{"compound": "free-standing (100) slab of tetragonal (P42/nmc) Hf0.5Zr0.5O2 with 8 cation layers", "system": "bare slab biaxially strained by -1.5%, Hf and Zr on alternating cation planes, indices based on a 3.6 × 3.6 × 5.2 Å unit cell", "method": "one-shot HSE06 on r2SCAN+rVV10 orbitals and geometries", "remark": "not checked against measurements; the film left that phase as it relaxed, and what it became depends on the search; the k-mesh can miss a band edge", "average ionization potential of the two surfaces [eV]": 6.61, "mean of the top- and bottom-surface EAs [eV]": 1.52, "calculated band gap Eg (counting any surface states) [eV]": 5.1}
{"compound": "substrate-free ZrO2 film 5 cation layers thick, cut parallel to the (-111) plane of the monoclinic P21/c crystal", "system": "surface peroxide formed by adding 1 O to each face of the 44 Å² cell", "method": "r2SCAN+rVV10", "remark": "the same calculation in HSE06 missed its lab check; the k-mesh can miss a band edge", "ionisation energy from the bulk band edge (mean of both faces) [eV]": 7.37}
{"compound": "substrate-free HfO2 film 12 cation layers thick, cut parallel to the (-101) plane of the monoclinic P21/c crystal", "system": "clean surface", "method": "one-shot HSE06 on r2SCAN+rVV10 orbitals and geometries", "remark": "this method missed its lab check; the k-mesh can miss a band edge", "ionisation energy from the bulk band edge (mean of both faces) [eV]": 7.73}